Zn2SnO4 (P4122) with 3.12% of the O sites occupied by F (1.5×10²¹ cm⁻³), ordered neutral dopants, site coordinated by 3 Zn + 1 Sn, undoped-host r2SCAN lattice, point symmetry 1, no SOC by HSE06 on r2SCAN geometries (remark: this method missed its lab check; another form is close in energy, and other methods may prefer it) -> computed ΔE_g on doping (host-like band edges) -0.218 eV
2H-WS2 (P63/mmc) with a substitutional N_S density of 3.7×10²⁰ cm⁻³ (1% of the S sublattice), layered bulk crystal, periodic neutral dopants, pristine r2SCAN+rVV10 cell, no SOC by LAK on r2SCAN+rVV10 geometries (remark: the same calculation in HSE06 missed its lab check) -> computed ΔE_g on doping (host-like band edges) -0.075 eV
heavily doped CdTe (F-43m) with 6.25% substitution of Te by As ([As] = 9.0×10²⁰ cm⁻³), periodic doping, neutral charge state, lattice vectors held at pristine r2SCAN+rVV10 values, SOC off by LAK on r2SCAN geometries (remark: the same calculation in HSE06 missed its lab check) -> computed ΔE_g on doping (host-like band edges) -0.097 eV
InGaZnO4 (R3m) with Br on 2.78% of the O sites (1.4×10²¹ cm⁻³), crystal with Ga and Zn in separate layers, periodic array of neutral dopants, site beside 1 Ga and 3 Zn, at the undoped r2SCAN lattice, site symmetry m, no spin-orbit coupling by r2SCAN (remark: the same calculation in HSE06 missed its lab check) -> computed ΔE_g on doping (host-like band edges) 0.147 eV
heavily doped AlP (F-43m) with 1.56% substitution of Al by Zn ([Zn] = 3.8×10²⁰ cm⁻³), neutral dopants in a periodic supercell, undoped r2SCAN lattice parameters, without SOC by LAK on r2SCAN geometries (remark: the same calculation in HSE06 missed its lab check) -> computed ΔE_g on doping (host-like band edges) -0.070 eV
crystalline SiGe (F-43m) containing 6.25 Cd_Ge impurities per hundred Ge sites (1.5×10²¹ cm⁻³), ordered alloy, periodic dopants in charge state q = 0, undoped lattice parameters from r2SCAN, w/o SOC by LAK on r2SCAN geometries (remark: the same calculation in HSE06 missed its lab check) -> computed ΔE_g on doping (host-like band edges) -0.366 eV
2H-MoSe2 (P63/mmc) with Si on 2.08% of the Se sites (6.7×10²⁰ cm⁻³), bulk layered crystal, periodic array of neutral dopants, at the undoped r2SCAN+rVV10 lattice, no spin-orbit coupling by LAK on r2SCAN+rVV10 geometries (remark: not checked against measurements; other states lie between the host-like edges) -> computed ΔE_g on doping (host-like band edges) 0.069 eV
2H-MoTe2 (P63/mmc) with a substitutional Sn_Mo density of 5.4×10²⁰ cm⁻³ (4.17% of the Mo sublattice), layered bulk crystal, periodic neutral dopants, pristine r2SCAN+rVV10 cell, no SOC by r2SCAN on r2SCAN+rVV10 geometries (remark: not checked against measurements) -> computed ΔE_g on doping (host-like band edges) 0.151 eV
crystalline AlAs (F-43m) containing 6.25 Cd_Al impurities per hundred Al sites (1.4×10²¹ cm⁻³), neutral dopants in a periodic supercell, undoped r2SCAN lattice parameters, without SOC by HSE06 on r2SCAN geometries (remark: this method missed its lab check) -> computed ΔE_g on doping (host-like band edges) -0.115 eV
GaAlAs2 (P-4m2) with Se on 3.12% of the As sites (6.8×10²⁰ cm⁻³), ordered alloy, periodic array of neutral dopants, at the undoped r2SCAN lattice, no spin-orbit coupling by TASK on r2SCAN geometries (remark: the same calculation in HSE06 missed its lab check) -> computed ΔE_g on doping (host-like band edges) -0.012 eV
2H-MoS2 (P63/mmc) with a substitutional Re_Mo density of 7.7×10²⁰ cm⁻³ (4.17% of the Mo sublattice), layered bulk crystal, periodic neutral dopants, pristine r2SCAN+rVV10 cell, no SOC by LAK on r2SCAN+rVV10 geometries (remark: the same calculation in HSE06 missed its lab check) -> computed ΔE_g on doping (host-like band edges) -0.005 eV
heavily doped GaSb (F-43m) with 3.12% substitution of Sb by Se ([Se] = 5.5×10²⁰ cm⁻³), periodic doping, neutral charge state, lattice vectors held at pristine r2SCAN+rVV10 values, SOC off by LAK on r2SCAN geometries (remark: the same calculation in HSE06 missed its lab check) -> computed ΔE_g on doping (host-like band edges) -0.072 eV
crystalline ZnTe (F-43m) containing 6.25 Sb_Te impurities per hundred Te sites (1.1×10²¹ cm⁻³), periodic doping, neutral charge state, lattice vectors held at pristine r2SCAN+rVV10 values, SOC off by r2SCAN (remark: the same calculation in HSE06 missed its lab check) -> computed ΔE_g on doping (host-like band edges) -0.112 eV
cubic SrTiO3 (Pm-3m) with W on 3.7% of the Ti sites (6.2×10²⁰ cm⁻³), periodic array of neutral dopants, at the undoped r2SCAN lattice, no spin-orbit coupling by r2SCAN (remark: the same calculation in HSE06 missed its lab check) -> computed ΔE_g on doping (host-like band edges) 0.026 eV
heavily doped InP (F-43m) with 3.12% substitution of In by Hg ([Hg] = 6.1×10²⁰ cm⁻³), periodic doping, neutral charge state, lattice vectors held at pristine r2SCAN+rVV10 values, SOC off by HSE06 on r2SCAN geometries (remark: this method missed its lab check) -> computed ΔE_g on doping (host-like band edges) -0.098 eV
Ga_Mg-doped MgZnO2 (Pmc21) at 12.5% site fraction, 2.6×10²¹ Ga/cm³, ordered alloy, periodic dopants in charge state q = 0, undoped lattice parameters from r2SCAN, w/o SOC by r2SCAN (remark: the same calculation in HSE06 missed its lab check) -> computed ΔE_g on doping (host-like band edges) -0.226 eV
heavily doped GaP (F-43m) with 1.56% substitution of P by Te ([Te] = 3.9×10²⁰ cm⁻³), neutral dopants in a periodic supercell, undoped r2SCAN lattice parameters, without SOC by TASK on r2SCAN geometries (remark: the same calculation in HSE06 missed its lab check) -> computed ΔE_g on doping (host-like band edges) -0.034 eV
anatase TiO2:Sn (I41/amd) with Sn_Ti on 3.12% of Ti sites, 9.1×10²⁰ cm⁻³, neutral dopants in a periodic supercell, undoped r2SCAN lattice parameters, without SOC by TASK on r2SCAN geometries (remark: the same calculation in HSE06 missed its lab check) -> computed ΔE_g on doping (host-like band edges) 0.055 eV
Sc-doped GaN (P63mc, 2.78% of Ga sites substituted, 1.2×10²¹ cm⁻³), neutral dopants in a periodic supercell, undoped r2SCAN lattice parameters, without SOC by r2SCAN (remark: the same calculation in HSE06 missed its lab check) -> computed ΔE_g on doping (host-like band edges) 0.109 eV
B-doped InGaZnO4 (R3m, 6.25% of In sites, 7.7×10²⁰ cm⁻³), Ga, Zn in separate layers, ordered array of neutral dopants, undoped-host r2SCAN cell, site point group 3m, SOC off by TASK on r2SCAN geometries (remark: the same calculation in HSE06 missed its lab check; another form is close in energy, and other methods may prefer it) -> computed ΔE_g on doping (host-like band edges) -0.030 eV
2H-MoTe2 (P63/mmc) with a substitutional Sb_Te density of 2.6×10²⁰ cm⁻³ (1% of the Te sublattice), layered bulk crystal, periodic neutral dopants, pristine r2SCAN+rVV10 cell, no SOC by LAK on r2SCAN+rVV10 geometries (remark: the same calculation in HSE06 missed its lab check) -> computed ΔE_g on doping (host-like band edges) -0.029 eV
2H-MoS2 (P63/mmc) with a substitutional Br_S density of 3.7×10²⁰ cm⁻³ (1% of the S sublattice), bulk, supercell with neutral dopants, fixed undoped r2SCAN+rVV10 lattice, Wyckoff site symmetry m, spin-orbit coupling omitted by LAK on r2SCAN+rVV10 geometries (remark: not checked against measurements; another form is close in energy, and other methods may prefer it; other states lie between the host-like edges) -> computed ΔE_g on doping (host-like band edges) -0.011 eV
diamond (Fd-3m) with Bi on 1.56% of the C sites (2.8×10²¹ cm⁻³), periodic array of neutral dopants, at the undoped r2SCAN lattice, no spin-orbit coupling by r2SCAN (remark: the same calculation in HSE06 missed its lab check; its carriers are neither clearly free nor bound) -> computed ΔE_g on doping (host-like band edges) -0.515 eV
rutile GeO2 (P42/mnm) with Ce at 6.25% of the Ge positions and a dopant density of 2.2 × 10²¹ /cm³, neutral dopant superlattice, lattice fixed at the undoped r2SCAN value, D_2h site, without SOC by r2SCAN (remark: the same calculation in HSE06 missed its lab check; another form is close in energy, and other methods may prefer it; other states lie between the host-like edges) -> computed ΔE_g on doping (host-like band edges) 0.361 eV